Computed values

* SnP3 (R-3m), neutral P vacancy, P-rich: DFT (r2SCAN) (remark: ends as Sn on P's site beside a vacancy of Sn) energy of formation 1.18 eV
* aluminium tetraoxycarbide (Cmc21, #36), neutral O vacancy, 4a position, fractional coordinates 0, 0.44, 0.7, oxygen-rich environment: DFT (r2SCAN) energy of formation 6.71 eV
* beta-gallium monoselenide (P63/mmc, #194), neutral Ga vacancy, Ga-rich chemical potentials: r²SCAN+rVV10 energy of formation 2.58 eV
* hexagonal iron monostannide, neutral Sn vacancy, 2d position, fractional coordinates 1/3, 2/3, 0.5, tin-rich environment: DFT (r2SCAN) (remark: ends as Fe on Sn's site beside a vacancy of Fe) energy of formation 1.53 eV
* Nb1 Pd2 (Immm, #71), neutral Nb vacancy, Nb-rich chemical potentials: DFT (r2SCAN) energy of formation 2.77 eV
* Sn3 Zr5 (P63/mcm, #193), neutral Sn vacancy, Sn-rich chemical potentials: DFT (r2SCAN) energy of formation 4.03 eV
* orthorhombic lanthanum scandium oxide (Pnma, #62), neutral La vacancy, La-rich chemical potentials: DFT (r2SCAN) energy of formation 13.00 eV
* Ge1 Ir1 (Pnma, #62), neutral Ge vacancy, Ge-rich chemical potentials: DFT (r2SCAN) (remark: ends as Ir on Ge's site beside a vacancy of Ir) energy of formation 2.99 eV